A neutral N vacancy (next to 2 Hf and 4 Ti) in HfTiN (Cmmm) (24-atom cell, from the pure elements) was studied in r2SCAN, where its defect formation energy equals 4.34 eV.
Within r²SCAN+rVV10, a sheet of SnSSe (P3m1) (2 layers) is found to have an EA of 5.18 eV.
In2Al3As5 (C2) was studied in vdW-DF, where its hole eff. mass (directional harmonic avg.) equals 0.134 m_e.
Within MACE-MPA-0 (machine-learned potential), a neutral W-on-S antisite (next to 3 W) in a sheet of W2MoS6 (27-atom cell, from the pure elements) is found to have a defect formation energy of 5.14 eV.
Within PBEsol, the (11-20) surface plane of InGaS3 (R3c) (9.5 Å thick) is found to have an EA of 5.39 eV.
Fe2Ni (I4/mmm) (under -0.5% of biaxial strain in the (001) plane) was studied in LDA, where its lattice parameter a equals 2.387 Å and its c lattice constant equals 10.88 Å.
The As_P defect in MgCdPI (P3m1) (1 in every 9, with -1% equibiaxial strain parallel to (0001) in the ordered crystal's frame) was studied in PBE (remark: doubtful), where its calculated largest energy gap near the Fermi level equals 0.360 eV.
Within PBE, a neutral Br vacancy in Li4Cl3Br (Cmmm) (32-atom cell) is found to have an average outward breathing displacement of the defect's nearest neighbours of -0.110 Å and a maximum host-atom displacement of 0.142 Å.
W2Mo2S7Se (P3m1) was studied in PBE+D3(BJ), where its lattice parameter a equals 3.166 Å and its c lattice constant equals 24.37 Å.
CoCu (P-6m2) was studied in PBEsol, where its bulk modulus B_0 equals 205 GPa.
Within PBEsol, a neutral Cu-on-In antisite (4-fold site) in CuIn5Se8 (F-43m) (28-atom cell, from the pure elements) is found to have a defect formation energy of 1.66 eV.
The (11-20) surface of δ′-NbN (P63/mmc) (7.5 Å film) was studied in PBE, where its electronic DOS in a window of about ±0.2 eV centered on the Fermi energy equals 0.515 states/eV per atom.
Within rVV10, Sn2SiGeO8 (Immm) is found to have a conduction-band effective mass of 0.19 m_e.
Within PBE, the (11-20) surface plane of Al2BAs3 (P3m1) (5.8 Å thick) is found to have a mean NN distance of 2.226 Å, a slab thickness d between the centres of the outermost atoms of 4.647 Å and a min. internuclear distance of 1.799 Å.
InGa3O6 (R3) was studied in RPBE+D3 (remark: doubtful: it includes the strain energy of another functional's geometry), where its ΔH_f equals -1.67 eV/atom.
A free-standing 2D crystal of VCrP2Se8 (C2) (2-layer) was studied in r²SCAN+rVV10, where its net spin moment equals 0.42 μ_B/atom.